Calculations on rhombohedral Al2O3(01-12) on top of trigonal GeO2(10-11) with r2SCAN+rVV10 with HSE06 band edges yield a valence offset (film less substrate) of 0.60 eV and a conduction offset (film less substrate) of 3.37 eV.